Calculated properties

Formula; Case; Method; Remark; Shortest distance from the molecule's Mo to the surface's N [angstrom]; Shortest distance from the molecule's F to the surface's H [angstrom]; Adsorption-induced elongation of the molecule's longest-stretched Mo-F bond [%]; sum of the Bader net atomic charges over the adsorbed molecule [e]
AlN(0001) with 0.75 ML NH2 + 0.25 ML NH3 on the surface Al atoms; MoOF4 adsorbed, cell footprint 1.00 nm²; r²SCAN+rVV10; "includes a surface proton's move; the polar slab has an unscreened field"; 2.00; 1.53; 12; -0.60